Calculated properties

We ran r²SCAN on one F atom replacing one O atom in a-InGaZnO4 at a reduced density of 5.24 g/cm³ (at an O site originally bonded to Zn at 1.99 Å, Zn at 2.00 Å, In at 2.05 Å, In at 2.16 Å, Fermi level at the conduction band minimum, against ½F2 and ½O2) (remark: a learned potential made the glass; not checked against measurements; one site in one model; in a larger cell the conduction band may take its electrons; the ion has left its site, so it's more like an interstitial near a neutral vacancy) and found that its formation energy (charge -1) is 0.15 eV. When adsorbed SiF on Ru(0001) is calculated with r2SCAN+rVV10//rev-vdW-DF2 (remark: the same calculation in rev-vdW-DF2 missed its lab check), the formation energy (against HF(g), SiH4(g) and H2(g)) is -3.09 eV. When the cyclo[CCHCH2CHCHCHCH2CH] surface species on rhodium (111) is calculated with rev-vdW-DF2 (remark: this method missed its lab check), the formation energy (against CH4(g) and H2(g)) is 6.69 eV. We ran RPBE//rev-vdW-DF2 on Al(CH3)Cl adsorbed on Mo(110) (remark: the same calculation in rev-vdW-DF2 missed its lab check; a pose with a barely broken bond is lower; some starts fell apart, so it may be short-lived) and found that its formation energy (against Al(s), CH4(g), HCl(g) and H2(g)) is -1.13 eV. When CH3CH(CH3)O adsorbed on W(110) is calculated with r2SCAN+rVV10//rev-vdW-DF2 (remark: the same calculation in rev-vdW-DF2 missed its lab check), the formation energy (against CH4(g), H2O(g) and H2(g)) is 0.32 eV. When the cyclo[CCCH2CHCCCH2CH] surface species on iridium (111) is calculated with r2SCAN+rVV10//rev-vdW-DF2 (remark: the same calculation in rev-vdW-DF2 missed its lab check), the formation energy (against CH4(g) and H2(g)) is 8.32 eV.